Calculated properties

YGa6Al in P4/mmm by r²SCAN → absorption of a small sphere in water (400 to 700 nm) 5.6 μm²/μm³, absorption of a small sphere in water (700 to 1350 nm) 1.7 μm²/μm³